[RPBE//r²SCAN+rVV10] amorphous SiO2 film surface carrying 4.1 fluorine atoms per nm², ligand transfer F* + SiCl3(CH3) → Cl* + SiFCl2(CH3), which hands Cl to a top Si atom (originally bonded to 3 O and 1 F), 1.45 nm² slab cell (remark: r2SCAN+rVV10 missed its lab check on barriers; one patch of a glass that a learned potential made; the surface is metastable, as it has a lower form): E_a from the adsorbed state = 2.01 eV, ΔE_TS (relative to the separated reactants) = 2.35 eV, reverse barrier height referenced to the adsorbed products = 0.71 eV, overall barrier height with desorption, max(E_j − E_i) for state j after state i = 2.35 eV